First-principles data

| compound | system | theory | remark | result |
|---|---|---|---|---|
| am-InGaZnO4 | Zn atom (bonded to 4 O at 1.96 to 2.07 Å), quenched sample no. 7, free of defects | r2SCAN with semicore states | such values missed their lab check; a learned potential made the glass | zinc-67 quadrupolar coupling C_Q 24.5 MHz |
| a-InGaZnO (In:Ga:Zn = 4:2:3) | Zn atom (bonded to 4 O at 1.90 to 2.00 Å), quenched sample no. 1, free of defects | HSE06 on r2SCAN geometries | such values missed their lab check; a learned potential made the glass | zinc-67 quadrupolar coupling C_Q 26.2 MHz |
| a-InGaZnO (In:Ga:Zn = 2:2:1) | Zn atom (bonded to 4 O at 1.93 to 2.14 Å), quenched sample no. 3, free of defects | r2SCAN | such values missed their lab check; a learned potential made the glass | zinc-67 quadrupolar coupling C_Q 20.7 MHz; EFG asymmetry parameter η 0.86 |
| amorphous In-Zn mixed oxide with a molar In-to-Zn ratio of 1:3 | Zn atom (bonded to 4 O; 3.80 Å from the defect) at interstitial H (charge +1; as a hydroxyl; nearest metals Zn at 2.1 Å, Zn at 2.4 Å, In at 2.6 Å, In at 2.7 Å and Zn at 2.7 Å) | r2SCAN | such values missed their lab check; a learned potential made the glass; includes a lasting rearrangement of the glass; the sign means little, as η is near 1 | zinc-67 quadrupolar coupling C_Q -16.7 MHz; EFG asymmetry parameter η 0.97 |
| amorphous In-Ga-Zn oxide (In:Ga:Zn = 1:3:2) | Zn atom (neighbours O at 1.94, 1.94, 1.98 and 2.07 Å; nearest metal Ga at 2.97 Å; 2.38 Å from the defect) at interstitial H (charge +1; as a hydroxyl; nearest metals Zn at 2.4 Å, Zn at 2.5 Å, In at 2.6 Å, Zn at 2.7 Å and Zn at 3.0 Å) | r2SCAN | such values missed their lab check; a learned potential made the glass | zinc-67 quadrupolar coupling C_Q -18.3 MHz; EFG asymmetry parameter η 0.77 |
| a-InGaZnO (In:Ga:Zn = 1:2:1) | Zn atom (bonded to 5 O at 1.99 to 2.23 Å), quenched sample no. 3, free of defects | r2SCAN with semicore states | such values missed their lab check; a learned potential made the glass | zinc-67 quadrupolar coupling C_Q 21.7 MHz |
| amorphous Ga-Zn mixed oxide with a molar Ga-to-Zn ratio of 1:1 | Zn atom (bonded to 5 O at 1.90 to 2.37 Å), quenched sample no. 1, free of defects | HSE06 on r2SCAN geometries | such values missed their lab check; a learned potential made the glass | zinc-67 quadrupolar coupling C_Q -27.4 MHz |
| a-InGaZnO (In:Ga:Zn = 5:1:3) | Zn atom (bonded to 5 O; 3.80 Å from the defect) at an O vacancy (charge 0; the missing O was bonded to 3 In and 1 Ga; nearest metals In at 2.0 Å, In at 2.1 Å, In at 2.3 Å, Ga at 2.6 Å and In at 3.5 Å) | LAK on r2SCAN geometries | such values missed their lab check; a learned potential made the glass; it may ionize in a larger cell | zinc-67 quadrupolar coupling C_Q -8.4 MHz |